Calculated properties

Calculations on Li3CeBiAs (C2/m, #12) with PBEsol+SOC yield a theoretical band gap of 0.0 eV.
With PBEsol+SOC, we obtain for the Fe3RhPd2 (100) surface (Cmmm, #65) (3.8 Å film) a theoretical band gap of 0.0 eV.
Calculations on the YZr3 (0001) surface (P6_3/mmc, #194) (7.8 Å film) with DFT (PBEsol) yield a theoretical band gap of 0.0 eV.
Calculations on Y6Au4AlGa (I4/mmm) with HSE06 hybrid DFT yield a theoretical band gap of 0.0 eV.